Computed values

formula, functional, cell length a [Å], c-axis length [Å], lab value
kagome Fe₃Sn₂, BEEF-vdW, 5.367, 19.928, "a = 5.344, c = 19.845 Å (rhombohedral)"